1. (0001)-oriented Mg2Pt3O8 surface [R-3m, #166], slab thickness = 9.7 Å: DFT (PBEsol) EA 5.35 eV
2. BiInSe3 [P21/m, #11], free-standing 2D crystal, N = 2 layers: PBE+D3(BJ) EA 5.06 eV